DFT results

Sr6PtP2N (space group #14) was studied in r2SCAN+rVV10, where its avg. Bader vol. (Sr) equals 21.5 Å^3, its avg. Bader vol. (Pt) equals 44.3 Å^3, its avg. Bader vol. (P) equals 44.8 Å^3 and its avg. Bader vol. (N) equals 22.9 Å^3.
Within r²SCAN, BaLaMg2Sn2 (space group #164) is found to have an avg. Bader vol. (Ba) of 31.7 Å^3, an avg. Bader vol. (La) of 26.8 Å^3, an avg. Bader vol. (Mg) of 10.3 Å^3 and an avg. Bader vol. (Sn) of 54.2 Å^3.
LaPdAu11 (space group #12) was studied in r²SCAN, where its avg. Bader vol. (La) equals 21.2 Å^3, its avg. Bader vol. (Pd) equals 15.6 Å^3 and its avg. Bader vol. (Au) equals 19.2 Å^3.
Within r2SCAN+rVV10, Cs3ScAs2 (space group #72) is found to have an avg. Bader vol. (Cs) of 41.1 Å^3, an avg. Bader vol. (Sc) of 13.1 Å^3 and an avg. Bader vol. (As) of 48.6 Å^3.
Ti3ZnIn (space group #12) was studied in r²SCAN, where its avg. Bader vol. (Ti) equals 14.2 Å^3, its avg. Bader vol. (Zn) equals 20.0 Å^3 and its avg. Bader vol. (In) equals 24.7 Å^3.
Within r2SCAN+rVV10, C23H29O4P (space group #1) is found to have an avg. Bader vol. (C) of 10.3 Å^3, an avg. Bader vol. (H) of 7.0 Å^3, an avg. Bader vol. (P) of 4.2 Å^3 and an avg. Bader vol. (O) of 16.3 Å^3.
Within r²SCAN, Na2BaSr2Sn2 (space group #166) is found to have an avg. Bader vol. (Na) of 11.8 Å^3, an avg. Bader vol. (Ba) of 35.5 Å^3, an avg. Bader vol. (Sr) of 25.7 Å^3 and an avg. Bader vol. (Sn) of 73.2 Å^3.
YZr7 (space group Fm-3m) was studied in r²SCAN, where its avg. Bader vol. (Y) equals 18.0 Å^3 and its avg. Bader vol. (Zr) equals 25.0 Å^3.
Within r²SCAN, CaRuRhP2 (space group #119) is found to have an avg. Bader vol. (Ca) of 12.3 Å^3, an avg. Bader vol. (Ru) of 16.7 Å^3, an avg. Bader vol. (Rh) of 16.8 Å^3 and an avg. Bader vol. (P) of 16.6 Å^3.
Within r²SCAN, Ca5Ag2Zn (space group I4/mcm) is found to have an avg. Bader vol. (Ca) of 18.4 Å^3, an avg. Bader vol. (Ag) of 42.1 Å^3 and an avg. Bader vol. (Zn) of 60.0 Å^3.
YPd5S (space group #123) was studied in r²SCAN, where its avg. Bader vol. (Y) equals 13.0 Å^3, its avg. Bader vol. (Pd) equals 17.7 Å^3 and its avg. Bader vol. (S) equals 14.5 Å^3.
Within r2SCAN+U, Ba2NiPdO5 (space group #36) is found to have an avg. Bader vol. (Ba) of 22.4 Å^3, an avg. Bader vol. (Ni) of 10.8 Å^3, an avg. Bader vol. (Pd) of 12.6 Å^3 and an avg. Bader vol. (O) of 13.5 Å^3.
Within r²SCAN, YbRu3B2 (space group #191) is found to have an avg. Bader vol. (Yb) of 14.2 Å^3, an avg. Bader vol. (Ru) of 15.9 Å^3 and an avg. Bader vol. (B) of 7.9 Å^3.
Within r²SCAN, TmPtSn (space group P-62m) is found to have an avg. Bader vol. (Tm) of 15.2 Å^3, an avg. Bader vol. (Pt) of 26.2 Å^3 and an avg. Bader vol. (Sn) of 21.6 Å^3.
Within r²SCAN, RaSrO2 (space group #166) is found to have an avg. Bader vol. (Ra) of 27.2 Å^3, an avg. Bader vol. (Sr) of 17.8 Å^3 and an avg. Bader vol. (O) of 17.8 Å^3.
Hf5Co2Au (space group #140) was studied in r²SCAN, where its avg. Bader vol. (Hf) equals 15.8 Å^3, its avg. Bader vol. (Co) equals 19.5 Å^3 and its avg. Bader vol. (Au) equals 28.2 Å^3.
Within r²SCAN, Cs2SeOF4 (space group #63) is found to have an avg. Bader vol. (Cs) of 34.3 Å^3, an avg. Bader vol. (Se) of 13.7 Å^3, an avg. Bader vol. (O) of 17.3 Å^3 and an avg. Bader vol. (F) of 16.3 Å^3.
Within r²SCAN, Ba2Pt6CuSi (space group #166) is found to have an avg. Bader vol. (Ba) of 24.6 Å^3, an avg. Bader vol. (Pt) of 22.8 Å^3, an avg. Bader vol. (Cu) of 11.6 Å^3 and an avg. Bader vol. (Si) of 10.4 Å^3.
Rb6CaBr8 (space group #148) was studied in r2SCAN+rVV10, where its avg. Bader vol. (Rb) equals 28.3 Å^3, its avg. Bader vol. (Ca) equals 13.8 Å^3 and its avg. Bader vol. (Br) equals 43.2 Å^3.
Within r²SCAN, Pr3AsS5Cl2 (space group #9) is found to have an avg. Bader vol. (Pr) of 19.5 Å^3, an avg. Bader vol. (As) of 18.2 Å^3, an avg. Bader vol. (S) of 27.3 Å^3 and an avg. Bader vol. (Cl) of 29.2 Å^3.
Pt3Cu3Ga2 (space group Pmmm) was studied in r²SCAN, where its avg. Bader vol. (Pt) equals 17.9 Å^3, its avg. Bader vol. (Cu) equals 11.0 Å^3 and its avg. Bader vol. (Ga) equals 11.0 Å^3.
Y5BiTe5 (space group #12) was studied in r2SCAN+rVV10, where its avg. Bader vol. (Y) equals 16.9 Å^3, its avg. Bader vol. (Bi) equals 43.1 Å^3 and its avg. Bader vol. (Te) equals 44.1 Å^3.
La4YIn (space group #11) was studied in r²SCAN, where its avg. Bader vol. (La) equals 33.0 Å^3, its avg. Bader vol. (Y) equals 26.8 Å^3 and its avg. Bader vol. (In) equals 41.8 Å^3.
Ba2InO4 (space group I4/mmm) was studied in r²SCAN, where its avg. Bader vol. (Ba) equals 24.0 Å^3, its avg. Bader vol. (In) equals 10.8 Å^3 and its avg. Bader vol. (O) equals 14.9 Å^3.